[GGA-PBEsol] Nb adatom on Ti(0001) (remark: the program warned about an electronic state; functionals disagree on its spin): dTS(ad–Ti), shortest, lowest-barrier hop = 2.50 Å, saddle-point height over the outermost atom of the clean surface, lowest-energy hopping path = 1.74 Å, absolute value of the Hirshfeld-projected spin moment on the adatom, easiest-hop TS = 1.19 μB
[rev-vdW-DF2] Hf monomer on the bare TiN(111) surface with Ti termination (remark: the program warned about an electronic state): closest Ti separation at the energetically most favourable adsorption site = 2.74 Å, perpendicular height over the clean surface's highest atom, in the most favorable site = 2.12 Å, Bader charge at the preferred adsorption site = -0.26 e, magnitude of the adatom's Hirshfeld magnetic moment (spin only) at the lowest-energy site = 0.81 μB